* L12 Co3Ti, Mn on the Ti site (Mn_Ti), 1 of 8 replaced: r2SCAN (remark: doubtful) cell parameter a 3.595 Å, average distance from the dopant site to its 12 nearest neighbors 2.537 Å, volume change per atom 0.519 %
* CaZnIn [Pnma], Si substituting for In, 1 in 8: r2SCAN cell parameter a 7.457 Å, cell length b 4.637 Å, unit-cell edge length c 8.025 Å, average distance from the dopant site to its 10 nearest neighbors 3.009 Å, volume change per atom -2.160 %